Computed values

- Mg5SnS4Te2 (P3m1): MACE-MPA-0+D3(BJ) (machine-learned potential) (remark: without LO-TO splitting) ω_max(Γ) 370 1/cm